compound	symmetry	case	measured	method	remark	result
Zn2LaSrSi2	P-3m1	(0001) plane strained biaxially by +2.25%	-	WC	-	N(E) within ~0.2 eV of EF 0.415 states/eV per atom; energy difference ΔE with respect to the unstrained lattice 10.38 meV/atom; average in-plane stress (tensile positive) 3.197 GPa
Al6W2Mo	C222	at 6 GPa	-	GGA-PBEsol	-	N(E) within ~0.2 eV of EF 0.681 states/eV per atom
NbGe	Immm	[100] axis strained uniaxially by +1.5%	-	revTPSS	-	N(E) within ~0.2 eV of EF 0.280 states/eV per atom; mean Fermi velocity ⟨vF⟩ 3.382 10⁵ m/s
AlGa3NAs3	R3m	-	-	MVS	-	N(E) within ~0.2 eV of EF 0.043 states/eV per atom
Nb2PdTe6	-	2D slab	-	rev-vdW-DF2	-	N(E) within ~0.2 eV of EF 0.281 states/eV per atom
Os3Mo	Pmmn	+1.5% (100) biaxial strain, out-of-plane dimension fixed	-	HSE12s	-	N(E) within ~0.2 eV of EF 0.656 states/eV per atom; energy difference ΔE with respect to the unstrained lattice 18.68 meV/atom; average in-plane stress (tensile positive) 13.57 GPa
ordered Zr0.5Ti0.5Te2	P2/m	(100) plane strained biaxially by +2.4%	-	HSEsol	doubtful: the average over energy may be far from the value at the Fermi level itself, and can even change the other way	N(E) within ~0.2 eV of EF 0.198 states/eV per atom
CdNi4Y	F-43m	(001) plane strained biaxially by -0.5%	-	GGA-PBEsol	-	N(E) within ~0.2 eV of EF 0.742 states/eV per atom; energy difference ΔE with respect to the unstrained lattice 0.584 meV/atom; average in-plane stress (tensile positive) -1.185 GPa
NiTa	Pm-3m	-	-	optB88-vdW	-	N(E) within ~0.2 eV of EF 1.372 states/eV per atom
BiY2O2	I4/mmm	at 7.5 GPa	-	HLE17	-	N(E) within ~0.2 eV of EF 0.125 states/eV per atom
NbTiCrN3	P3m1	-	-	GGA-PBEsol	-	N(E) within ~0.2 eV of EF 0.408 states/eV per atom; electron spin polarization in an energy window around EF -6.64 %; largest local magnetic moment (spin contribution) 1.952 Bohr magnetons
TaZrLu2N4	P2/m	-	-	TASK	-	N(E) within ~0.2 eV of EF 0.265 states/eV per atom
FeNi	Pm-3m	-	Fe0.5Ni0.5 (alloy, Fm-3m): ordered moment 2.6 μB (for Fe, neutron diffraction and magnetometry)	GGA-PBEsol	-	N(E) within ~0.2 eV of EF 1.588 states/eV per atom; mean Fermi velocity ⟨vF⟩ 2.633 10⁵ m/s; electron spin polarization in an energy window around EF -78.92 %; largest local magnetic moment (spin contribution) 2.768 Bohr magnetons; energy difference ΔE with respect to the P42/mmc phase 145.9 meV/atom
InZn4Pt2Si	P-6m2	-	-	r²SCAN	-	N(E) within ~0.2 eV of EF 0.172 states/eV per atom
HgZn3Ca3	Imm2	-	-	SOGGA11	-	N(E) within ~0.2 eV of EF 0.731 states/eV per atom
Au4Ag2Cd3	C2/m	-1.6% biaxial strain in the (010) plane	-	HLE17	-	N(E) within ~0.2 eV of EF 0.287 states/eV per atom
Au2Ni	C2/m	-	-	r²SCAN	-	N(E) within ~0.2 eV of EF 0.568 states/eV per atom; electron spin polarization in an energy window around EF -49.04 %; largest local magnetic moment (spin contribution) 0.669 Bohr magnetons
B2 RhAl	Pm-3m	+2% biaxial strain in the (110) plane	-	GGA-PBEsol	-	N(E) within ~0.2 eV of EF 0.341 states/eV per atom; mean Fermi velocity ⟨vF⟩ 4.994 10⁵ m/s; energy difference ΔE with respect to the unstrained lattice 11.22 meV/atom; average in-plane stress (tensile positive) 6.571 GPa
Sn2ZrFe2	I4/mmm	-	-	AM05	-	N(E) within ~0.2 eV of EF 0.858 states/eV per atom; electron spin polarization in an energy window around EF -50.63 %; largest local magnetic moment (spin contribution) 2.457 Bohr magnetons
Cr4Mo2V3	P-3m1	at 15 GPa	-	BEEF-vdW	-	N(E) within ~0.2 eV of EF 0.570 states/eV per atom
AgPd2Cr	P4/mmm	at 4 GPa	-	PBEsol+SOC	-	N(E) within ~0.2 eV of EF 0.780 states/eV per atom; largest local magnetic moment (spin contribution) 3.212 Bohr magnetons; maximum absolute m_orb over all atomic sites 0.018 Bohr magnetons
GaFe5	P4/mmm	in the Fe5Si lattice	-	LDA (VWN)	-	N(E) within ~0.2 eV of EF 1.053 states/eV per atom; electron spin polarization in an energy window around EF -2.99 %; largest local magnetic moment (spin contribution) 2.339 Bohr magnetons
1T-PtSe2	P-3m1	+2.25% shear strain between [1-100] and [11-20]	-	GGA-PBEsol	-	N(E) within ~0.2 eV of EF 0.231 states/eV per atom; mean Fermi velocity ⟨vF⟩ 3.731 10⁵ m/s
MnRuBr6	C2/m	-	-	DFT-LDA	-	N(E) within ~0.2 eV of EF 0.859 states/eV per atom; electron spin polarization in an energy window around EF -8.49 %; largest local magnetic moment (spin contribution) 4.257 Bohr magnetons
ScTe	P63/mmc	(10-10) plane strained biaxially by +1.5%	-	GGA-PBEsol	-	N(E) within ~0.2 eV of EF 0.548 states/eV per atom; energy difference ΔE with respect to the unstrained lattice 3.073 meV/atom; average in-plane stress (tensile positive) 1.520 GPa
TiBiO3	R-3c	-	-	r²SCAN	-	N(E) within ~0.2 eV of EF 0.389 states/eV per atom
Al5CoRh4	P4/mmm	-	-	r²SCAN	-	N(E) within ~0.2 eV of EF 0.225 states/eV per atom; electron spin polarization in an energy window around EF 17.67 %; shear modulus (VRH average) 119.8 GPa; Hill-averaged Young's modulus 301.0 GPa; elastic modulus C11 352.7 GPa; elastic modulus C12 135.8 GPa
Ru4Ti3Mg	R-3m	+2% (0001) biaxial strain, out-of-plane dimension fixed	-	DFT-LDA	-	N(E) within ~0.2 eV of EF 0.704 states/eV per atom
TaS2	R-3m	at 4 GPa	-	rev-vdW-DF2	-	N(E) within ~0.2 eV of EF 0.472 states/eV per atom; mean Fermi velocity ⟨vF⟩ 5.536 10⁵ m/s
NiCoCu6	P-6m2	-	-	PBEsol+SOC	-	N(E) within ~0.2 eV of EF 0.577 states/eV per atom; largest local magnetic moment (spin contribution) 1.582 Bohr magnetons; maximum absolute m_orb over all atomic sites 0.067 Bohr magnetons
SnAgRhHf	F-43m	-	-	r2SCAN+SOC	-	N(E) within ~0.2 eV of EF 0.243 states/eV per atom
tetragonal SrSi2	-	-	-	PBEsol+SOC	-	N(E) within ~0.2 eV of EF 0.289 states/eV per atom